Relaxed structures from a DFT study of the Pt vacancy on Si-terminated I4/mmm Pt2Si(110)

They can include metastable forms and reference structures, such as a clean host or a free molecule. Learned potentials proposed many of the starting structures, and made any amorphous part.

A slab (Pt89Si60), relaxed in r2SCAN with the first 60 atoms held:
149
Lattice="5.1604 16.2884 0 -11.4336 12.2163 0 0 0 23" pbc="T T F"
Si -1.906 2.036 6.5
Si -5.717 6.108 6.5
Si -1.636 6.108 6.5
Si -9.528 10.18 6.5
Si -5.447 10.18 6.5
Si -1.366 10.18 6.5
Si 2.715 10.18 6.5
Si -9.258 14.252 6.5
Si -5.177 14.252 6.5
Si -1.096 14.252 6.5
Si 2.985 14.252 6.5
Si -8.988 18.325 6.5
Si -4.907 18.325 6.5
Si -0.826 18.325 6.5
Si -4.637 22.397 6.5
Pt 0.135 2.036 7.894
Pt -1.771 4.072 7.894
Pt -3.676 6.108 7.894
Pt 0.405 6.108 7.894
Pt -5.582 8.144 7.894
Pt -1.501 8.144 7.894
Pt 2.58 8.144 7.894
Pt -7.487 10.18 7.894
Pt -3.406 10.18 7.894
Pt 0.675 10.18 7.894
Pt -9.393 12.216 7.894
Pt -5.312 12.216 7.894
Pt -1.231 12.216 7.894
Pt 2.85 12.216 7.894
Pt -7.218 14.252 7.894
Pt -3.137 14.252 7.894
Pt 0.945 14.252 7.894
Pt -9.123 16.288 7.894
Pt -5.042 16.288 7.894
Pt -0.961 16.288 7.894
Pt 3.12 16.288 7.894
Pt -6.948 18.325 7.894
Pt -2.867 18.325 7.894
Pt 1.214 18.325 7.894
Pt -4.772 20.36 7.894
Pt -0.691 20.36 7.894
Pt -6.678 22.397 7.894
Pt -2.597 22.397 7.894
Pt -4.503 24.433 7.894
Pt -6.408 26.469 7.894
Si 0 0 9.289
Si -3.811 4.072 9.289
Si 0.27 4.072 9.289
Si -7.622 8.144 9.289
Si -3.541 8.144 9.289
Si 0.54 8.144 9.289
Si -7.353 12.216 9.289
Si -3.272 12.216 9.289
Si 0.81 12.216 9.289
Si -7.083 16.288 9.289
Si -3.002 16.288 9.289
Si 1.079 16.288 9.289
Si -6.813 20.36 9.289
Si -2.732 20.36 9.289
Si -6.543 24.433 9.289
Pt 0.158 2.049 10.721
Pt -1.764 4.099 10.737
Pt -3.684 6.123 10.737
Pt 0.393 6.099 10.745
Pt -1.5 8.143 10.726
Pt 2.562 8.116 10.746
Pt -3.408 10.178 10.733
Pt 0.661 10.172 10.744
Pt -5.312 12.232 10.724
Pt -1.23 12.207 10.748
Pt 2.833 12.212 10.742
Pt -7.193 14.266 10.721
Pt -3.105 14.262 10.74
Pt 0.949 14.256 10.746
Pt -9.12 16.277 10.747
Pt -5.029 16.289 10.738
Pt 3.125 16.31 10.732
Pt -6.95 18.315 10.739
Pt -2.853 18.321 10.743
Pt 1.233 18.346 10.739
Pt -4.773 20.345 10.741
Pt -0.708 20.361 10.736
Pt -6.706 22.39 10.73
Pt -6.443 26.459 10.721
Pt -5.589 8.163 10.777
Pt -7.514 10.175 10.795
Pt -9.379 12.246 10.8
Pt -0.94 16.308 10.752
Pt -2.628 22.4 10.785
Pt -4.512 24.429 10.793
Si -1.853 2.079 12.142
Si 2.652 10.135 12.149
Si -5.455 10.216 12.09
Si -5.111 14.292 12.149
Si -9.014 18.289 12.149
Si -4.889 18.285 12.144
Si -4.691 22.364 12.097
Si -0.585 22.415 12.083
Si -4.432 26.484 12.085
Si -1.661 6.135 12.173
Si -1.374 10.153 12.171
Si -9.198 14.233 12.194
Si -1.068 14.262 12.163
Si 2.967 14.272 12.182
Si -0.783 18.352 12.185
Pt 0.248 2.088 13.54
Pt -7.147 14.295 13.549
Pt -1.736 4.111 13.597
Pt -3.72 6.136 13.588
Pt 0.374 6.083 13.608
Pt 2.484 8.049 13.631
Pt -1.6 8.121 13.61
Pt 0.637 10.145 13.609
Pt -3.395 10.2 13.584
Pt 2.885 12.129 13.604
Pt -1.226 12.211 13.596
Pt -5.211 12.276 13.563
Pt 0.987 14.223 13.593
Pt -3.082 14.28 13.617
Pt -9.09 16.286 13.631
Pt -4.982 16.329 13.614
Pt -0.876 16.316 13.593
Pt 3.319 16.378 13.57
Pt -6.999 18.243 13.596
Pt -2.791 18.421 13.614
Pt 1.309 18.374 13.58
Pt -4.923 20.19 13.614
Pt -0.628 20.424 13.588
Pt -6.824 22.14 13.564
Pt -6.479 26.292 13.573
Si -4.423 8.223 14.325
Pt -6.305 9.714 14.308
Si -10.897 12.148 14.317
Pt -1.347 23.145 14.254
Pt -9.029 10.685 14.371
Si -2.756 20.815 14.44
Pt -4.188 22.792 14.423
Si -7.338 12.185 14.514
Si -6.186 24.205 14.471
Si -3.093 24.761 14.586
Si 1.255 16.293 14.726
Si 0.406 8.116 14.842
Si 0.841 12.191 14.828
Si -2.918 16.365 14.802
Si -3.758 4.102 14.888
Si 0.292 4.055 14.895
Si -3.216 12.238 14.899
Si -7.033 16.248 14.909
Si -6.931 20.191 14.976

A slab (Pt89Si60), relaxed in r2SCAN with the first 60 atoms held:
149
Lattice="5.1604 16.2884 0 -11.4336 12.2163 0 0 0 23" pbc="T T F"
Si -1.906 2.036 6.5
Si -5.717 6.108 6.5
Si -1.636 6.108 6.5
Si -9.528 10.18 6.5
Si -5.447 10.18 6.5
Si -1.366 10.18 6.5
Si 2.715 10.18 6.5
Si -9.258 14.252 6.5
Si -5.177 14.252 6.5
Si -1.096 14.252 6.5
Si 2.985 14.252 6.5
Si -8.988 18.325 6.5
Si -4.907 18.325 6.5
Si -0.826 18.325 6.5
Si -4.637 22.397 6.5
Pt 0.135 2.036 7.894
Pt -1.771 4.072 7.894
Pt -3.676 6.108 7.894
Pt 0.405 6.108 7.894
Pt -5.582 8.144 7.894
Pt -1.501 8.144 7.894
Pt 2.58 8.144 7.894
Pt -7.487 10.18 7.894
Pt -3.406 10.18 7.894
Pt 0.675 10.18 7.894
Pt -9.393 12.216 7.894
Pt -5.312 12.216 7.894
Pt -1.231 12.216 7.894
Pt 2.85 12.216 7.894
Pt -7.218 14.252 7.894
Pt -3.137 14.252 7.894
Pt 0.945 14.252 7.894
Pt -9.123 16.288 7.894
Pt -5.042 16.288 7.894
Pt -0.961 16.288 7.894
Pt 3.12 16.288 7.894
Pt -6.948 18.325 7.894
Pt -2.867 18.325 7.894
Pt 1.214 18.325 7.894
Pt -4.772 20.36 7.894
Pt -0.691 20.36 7.894
Pt -6.678 22.397 7.894
Pt -2.597 22.397 7.894
Pt -4.503 24.433 7.894
Pt -6.408 26.469 7.894
Si 0 0 9.289
Si -3.811 4.072 9.289
Si 0.27 4.072 9.289
Si -7.622 8.144 9.289
Si -3.541 8.144 9.289
Si 0.54 8.144 9.289
Si -7.353 12.216 9.289
Si -3.272 12.216 9.289
Si 0.81 12.216 9.289
Si -7.083 16.288 9.289
Si -3.002 16.288 9.289
Si 1.079 16.288 9.289
Si -6.813 20.36 9.289
Si -2.732 20.36 9.289
Si -6.543 24.433 9.289
Pt 0.143 2.034 10.729
Pt -1.768 4.083 10.737
Pt -3.68 6.116 10.733
Pt 0.389 6.095 10.745
Pt -1.501 8.145 10.724
Pt 2.561 8.12 10.746
Pt -3.4 10.186 10.727
Pt 0.67 10.177 10.744
Pt -5.306 12.234 10.726
Pt -1.224 12.221 10.749
Pt 2.833 12.212 10.747
Pt -7.204 14.261 10.724
Pt -3.116 14.266 10.739
Pt 0.943 14.257 10.745
Pt -5.031 16.309 10.742
Pt -0.949 16.306 10.748
Pt 3.121 16.296 10.731
Pt -6.955 18.32 10.745
Pt -2.861 18.33 10.749
Pt 1.229 18.337 10.746
Pt -4.777 20.357 10.745
Pt -0.689 20.36 10.741
Pt -6.71 22.388 10.714
Pt -2.59 22.401 10.688
Pt -6.431 26.455 10.715
Pt -5.578 8.15 10.803
Pt -7.487 10.178 10.783
Pt -9.385 12.223 10.803
Pt -9.128 16.27 10.751
Pt -4.513 24.397 10.771
Si -5.447 10.205 12.115
Si -5.137 14.307 12.141
Si -4.697 22.383 12.131
Si -4.401 26.428 12.071
Si -1.876 2.053 12.156
Si -5.731 6.124 12.159
Si -1.671 6.136 12.171
Si 2.682 10.145 12.152
Si -1.346 10.178 12.166
Si -9.226 14.212 12.197
Si -1.071 14.277 12.159
Si 2.96 14.258 12.163
Si -9.014 18.295 12.155
Si -4.906 18.332 12.165
Si -0.811 18.335 12.168
Pt -2.66 22.393 13.425
Pt -6.739 22.279 13.541
Pt -6.488 26.291 13.548
Pt 0.205 2.016 13.559
Pt -1.78 4.098 13.573
Pt 0.359 6.087 13.597
Pt -3.758 6.189 13.575
Pt 2.508 8.087 13.613
Pt -1.581 8.158 13.588
Pt 0.67 10.188 13.614
Pt -3.35 10.268 13.557
Pt 2.876 12.155 13.63
Pt -5.203 12.302 13.56
Pt -1.196 12.257 13.606
Pt -7.185 14.256 13.558
Pt -3.089 14.294 13.605
Pt 0.988 14.252 13.603
Pt -9.12 16.275 13.614
Pt -5.012 16.326 13.61
Pt -0.915 16.31 13.613
Pt 3.25 16.336 13.578
Pt -6.984 18.292 13.602
Pt -2.846 18.362 13.618
Pt 1.255 18.353 13.588
Pt -4.831 20.306 13.622
Pt -0.709 20.366 13.597
Si -4.4 8.292 14.266
Pt -6.292 9.693 14.343
Pt -8.997 10.523 14.338
Si -10.86 12.075 14.314
Si -7.359 12.105 14.473
Si -2.91 24.516 14.498
Si 0.252 4.034 14.84
Si -3.822 4.138 14.804
Si 0.425 8.135 14.806
Si 1.208 16.303 14.777
Si -2.768 20.467 14.848
Si -6.37 24.328 14.753
Si 0.842 12.222 14.87
Si -3.211 12.267 14.906
Si -7.068 16.252 14.863
Si -2.961 16.328 14.85
Si -6.89 20.305 14.891
Pt -4.551 23.114 15.25
